{"formula": "substrate-free ZrO2 film 6 cation layers thick, cut parallel to the (100) plane of the antipolar Pbca crystal", "case": "Miller indices refer to a 10.1 × 5.3 × 5.1 Å cell, 2×1 supercell, clean surfaces", "xc": "HSE06 on r²SCAN+rVV10 geometries", "remark": "not checked against measurements; the k-mesh can miss a band edge", "energy from the valence band maximum to the vacuum level (average of both surfaces) [eV]": 8.65, "Eea averaged over the two sides [eV]": 3.55, "theoretical VBM–CBM gap (counting any surface states) [eV]": 5.10}
{"formula": "slab model of the monoclinic Hf0.5Zr0.5O2 (-111) surface (P21/c, free-standing, 6 cation layers)", "case": "Hf and Zr in alternate planes, bare, doped with 2 N for O and 1 O vacancy per 44 Å² cell, dopants in the middle layers", "xc": "r²SCAN+rVV10", "remark": "not checked against measurements; the k-mesh can miss a band edge", "ionization energy (IE) on the side with the higher vacuum energy [eV]": 6.92, "ionisation energy I measured to the lower of the slab's two vacuum levels [eV]": 6.65, "electron affinity (EA) at the higher-vacuum-level face [eV]": 3.70, "χ (surface with lower E_vac) [eV]": 3.43, "theoretical VBM–CBM gap (counting any surface states) [eV]": 3.22}
{"formula": "a free-standing (011) film of 8 cation layers cut from monoclinic (P21/c) HfO2", "case": "at -1.5% biaxial strain, bare", "xc": "one-shot HSE06 on r²SCAN+rVV10 orbitals and geometries", "remark": "not checked against measurements; the k-mesh can miss a band edge", "energy from the valence band maximum to the vacuum level (average of both surfaces) [eV]": 7.76, "Eea averaged over the two sides [eV]": 1.97, "theoretical VBM–CBM gap (counting any surface states) [eV]": 5.79}
{"formula": "freestanding anatase (I41/amd) TiO2 (101) slab with 4 cation layers", "case": "2×1 supercell, 4 H2O adsorbed on each surface per 39 Å² cell", "xc": "one-shot HSE06 on r²SCAN+rVV10 orbitals and geometries", "remark": "this method missed its lab check; some molecules are loosely bound and turn easily; sensitive to the arrangement of H; the k-mesh can miss a band edge", "ionisation energy from the bulk band edge (mean of both faces) [eV]": 8.31}